Computed values

## RuO4 adsorbed on the bare (111) facet of Al, molecular adsorption, coverage 0.91 nm⁻²
r2SCAN+rVV10 results
remark: this method missed its lab check; at best metastable, as a reacted form is lower in r2SCAN+rVV10
adsorption energy (negative if bound): -5.31 eV

## dication [Hf(C2H4NO2)(OH)(H2O)4]²⁺ in water, pentagonal bipyramidal, singlet, ligand bound by 1 O on N and 1 carbonyl O, protonated at amide N; ligand, in any protonation state: acetohydroxamate
B3LYP-D4/C-PCM with 12 explicit outer waters results
mean bond length from Hf to the ligand's O on N: 2.173 Å
mean bond length from Hf to the ligand's carbonyl O: 2.221 Å
mean bond length from Hf to hydroxide: 1.945 Å
mean bond length from Hf to water: 2.222 Å
number of hydrogen bonds donated to the outer waters: 8
number of hydrogen bonds accepted from the outer waters: 3

## single Zr adatom at a densely packed step edge of Ag(100)
transition-state theory on PBEsol with r2SCAN+rVV10's prefactor results
remark: the same calculation in r2SCAN+rVV10 missed its lab check on barriers; the adatom is metastable, as it's lower once it enters or rearranges the surface; functionals disagree on its spin
rate per path of descending the step by a hop (25 °C): 1.9e-10 s⁻¹
rate per path of descending the step by a hop (100 °C): 5.9e-06 s⁻¹
rate per path of descending the step by a hop (250 °C): 0.77 s⁻¹
rate per path of descending the step by a hop (400 °C): 530 s⁻¹

## amorphous oxide of In and Ga in the atomic ratio 1:5, Ga atom (bonded to 4 O; to 5 O without the defect; 2.05 Å from the defect) at an O vacancy (charge +2; the missing O was bonded to 1 In and 2 Ga; nearest metals Ga at 2.1 Å, Ga at 2.4 Å, In at 2.5 Å, Ga at 3.6 Å and Ga at 3.6 Å)
LAK on r2SCAN geometries results
remark: such values missed their lab check; a learned potential made the glass; includes a lasting rearrangement of the glass
quadrupole coupling C_Q of ⁷¹Ga: -8.7 MHz

## Si(100)-(2×1), with one H on each dimer atom, etch step (*Si)2(*SiH)SiF + HF(g) + H2O(g) → (*Si)2SiF2 + *SiH2 + H2O(g) (HF breaking the Si-Si dimer bond, with H2O as the proton's relay; doped with As; As in place of a subsurface Si, two bonds from the site), 1.18 nm² cell
RPBE//r2SCAN+rVV10 results
remark: r2SCAN+rVV10 missed its lab check on barriers; a higher saddle may lie on the way; a state is metallic, and so sensitive to the k-mesh; for very heavy doping, and the dopant's effect is uncertain by about 0.1 eV; the saddle covers only part of the step
activation barrier (from the adsorbed state): 1.46 eV

## surface reaction Si2H6_ads → SiH3SiH2_ads + H_ads on Rh(211) with 5.6 × 10¹⁴ cm⁻² of preadsorbed Cl, 1.07 nm² surface supercell
harmonic transition-state theory on r2SCAN+rVV10//rev-vdW-DF2 results
remark: the same calculation in rev-vdW-DF2 missed its lab check on clean surfaces' barriers; the saddle has no imaginary mode on a rigid slab; the saddle is mainly another motion than the bond's breaking; the slab's lower magnetic state isn't used
log10 of the reaction probability per collision from the gas (300 °C, if the layer doesn't block it): -1.1

## amorphous Ga-Zn oxide (Ga:Zn = 1:1), O atom (bonded to 1 Ga and 2 Zn; 3.13 Å from the defect) at an O vacancy (charge 0; the missing O was bonded to 2 Ga and 1 Zn; nearest metals Ga at 1.6 Å, Zn at 1.7 Å, Ga at 2.8 Å, Zn at 3.0 Å and Ga at 3.2 Å)
r2SCAN meta-GGA results
remark: not checked against measurements; a learned potential made the glass; with the core hole its sign may differ
initial-state O 1s binding-energy shift (relative to its element's mean in the defect-free film): -0.77 eV
initial-state O 1s binding-energy shift (relative to the same atom without the defect): -0.03 eV

## V on Ru's site in amorphous Ru50Ti50, mean over sites
r2SCAN meta-GGA results
remark: not checked against measurements; a learned potential made the glass
substitution energy (against bulk V and bulk Ru): 0.56 eV